PBE+U predicts that Ca2CoSn2O7 (calcium cobalt tin oxide) (P-421m) has a lattice constant a of 8.414 Å and a lattice constant c of 5.524 Å.
PBE gives BaSrHfTiO6 (Pmmm) ((100) biaxial strain, ε_∥ = +2%, ε_⊥ = 0) a calculated smallest direct gap of 2.416 eV.
PBEsol predicts that Zn2SSe (P-4m2) ((001) in-plane biaxial strain of -1.6%) has a lowest optical phonon at the zone centre (negative if imaginary) of 73.28 cm⁻¹ and a mean electronic relative permittivity of 6.711.
SevenNet-l3i5 (machine-learned potential) gives Sn3PbSeS3 (Immm) a transverse speed of sound in a polycrystal of 1.962 km/s and an elastic Debye temperature of 220.2 K.
PET-OMat-S (machine-learned potential) gives BiPCr2O6 (R3) (remark: not the ground state) a volume of 12.8 Å³ per atom.
SCAN gives YScN2 (yttrium scandium nitride) (Fd-3m) (remark: doubtful: it includes the strain energy of another functional's geometry) a formation energy of -2.08 eV per atom.
optB88-vdW predicts that NiAs-type CrTe (P63/mmc) has a calculated band gap of 0.00 eV. Experiment gives it a band gap of 0 eV (B8_1 (NiAs type), metallic, no gap).
PBE predicts that cubic perovskite CsCaCl3 ((110) in-plane biaxial strain of -1.5%) has a density of 2.896 g/cm³, a mean distance to the nearest neighbour of 2.929 Å, a shortest distance from Ca to its first shell of neighbours of 2.691 Å, a longest distance from Ca to its first shell of neighbours of 2.728 Å and a strain normal to the (110) plane of 1.163 %. Experiment gives unstrained CsCaCl3 (Pm-3m) a density of 2.9 g/cm³.
WC predicts that RuFe5Pt2 (Cmmm) (remark: doubtful: it includes the strain energy of another functional's geometry) has a formation energy of -0.01 eV per atom.
PBE predicts that MgZnSi2N4 (Pc) (+5.4% shear strain between [010] and [001]) has a mean distance to the nearest neighbour of 1.831 Å, a shortest distance from Mg to its first shell of neighbours of 2.065 Å and a longest distance from Mg to its first shell of neighbours of 2.132 Å.
rSCAN predicts that CaBrCl (P2/m) ((001) in-plane biaxial strain of +2.4%) has an electron effective mass of 0.58 electron masses.
MACE-MPA-0 (machine-learned potential) gives SrLi3AuSb2 (strontium lithium gold antimonide) (R3m) an elastic constant C44 of 8.23 GPa, a Poisson's ratio (Hill average) of 0.311, a longitudinal speed of sound in a polycrystal of 3.402 km/s, a transverse speed of sound in a polycrystal of 1.781 km/s and an elastic Debye temperature of 210.4 K.